First-principles data

hexagonal SnGe (space group No. 194), P = 4.5 GPa; PBE; enthalpy relative to the zinc blende structure: 24.85 meV/atom